InO6TlZr2 in #38 by PBEsol (remark: doubtful) -> directionally averaged hole effective mass (harmonic mean) 0.959 mₑ
LiNa3Nb4O12 in #5, +0.75% equibiaxial strain in (001) by PBEsol (remark: doubtful) -> directionally averaged hole effective mass (harmonic mean) 2.763 mₑ
AlBiO3 in #160, at 7.5 gigapascals by PBEsol+D3(BJ) -> directionally averaged hole effective mass (harmonic mean) 1.388 mₑ
Cd2HgMgS4 in #156 by PBEsol -> directionally averaged hole effective mass (harmonic mean) 0.283 mₑ
MoS2, sheet, -2.4% biaxial strain in its plane by LDA -> directionally averaged hole effective mass (harmonic mean) 0.615 mₑ
Al8AsP7 in #8, +1% equibiaxial strain in (010) by PBEsol (remark: doubtful) -> directionally averaged hole effective mass (harmonic mean) 0.377 mₑ
B3P2As in I-4m2, -1% uniaxial strain along [100] by PBEsol -> directionally averaged hole effective mass (harmonic mean) 0.259 mₑ, strain energy 1.422 meV per atom, applied uniaxial stress (σ > 0 for tension) -3.662 GPa
GaO3Sc in #161, at the lattice parameters of GaAlO3 by PBEsol (remark: doubtful) -> directionally averaged hole effective mass (harmonic mean) 1.964 mₑ
Ge2MgO7Sr2 in #113, uniaxial [001] strain of +1% by r²SCAN (remark: doubtful) -> directionally averaged hole effective mass (harmonic mean) 6.197 mₑ
In6S3Se2Te in #8, -3.6% [100] uniaxial strain, lateral dimensions fixed by PBE+D3(BJ) -> directionally averaged hole effective mass (harmonic mean) 0.204 mₑ, strain energy 7.963 meV per atom, applied uniaxial stress (σ > 0 for tension) -2.519 GPa
HgMg5S6 in #156 by r²SCAN -> directionally averaged hole effective mass (harmonic mean) 0.548 mₑ
AlBN2 in P-4m2 by r²SCAN (remark: doubtful) -> directionally averaged hole effective mass (harmonic mean) 0.719 mₑ
Ga2N6Sc3Y in #8, at the lattice parameters of Sc3YAl2N6 by PBEsol -> directionally averaged hole effective mass (harmonic mean) 0.633 mₑ
F3Sc in #62, at the lattice parameters of YF3 by PBE (remark: doubtful) -> directionally averaged hole effective mass (harmonic mean) 4.127 mₑ
AuSbV2O7 in C2, +1.5% biaxial strain in the (001) plane by LDA+U (remark: doubtful) -> directionally averaged hole effective mass (harmonic mean) 2.029 mₑ
cubic double perovskite Ba2BiO6Ta, uniaxial [111] strain of +3% by PBE -> directionally averaged hole effective mass (harmonic mean) 0.387 mₑ, strain energy 3.568 meV per atom, applied uniaxial stress (σ > 0 for tension) 2.095 GPa